Computed values

- Sr$_{5}$Ge$_{3}$/Si(110) Schottky contact: r²SCAN with HSE06 band edges E$_{c}$ − E$_{F}$ at the interface 0.56 eV, E$_{F}$ − E$_{v}$ at the interface 0.56 eV
- 1L-HfS$_{2}$ supported on TaS$_{2}$: r²SCAN+rVV10 with HSE06 band edges (remark: this method failed a lab check: a barrier's change between two contacts, against spectra) E$_{c}$ − E$_{F}$ at the interface 1.178 eV, E$_{F}$ − E$_{v}$ at the interface 0.875 eV